First-principles data

Within GFN1-xTB (tight binding), ordered InP0.5As0.5 (P3m1, no. 156) is found to have a volume of 27.2 Å³ per atom.
Within PBEsol+D3(BJ), NaAs2 (Fd-3m, no. 227) is found to have a bulk modulus of 61 GPa.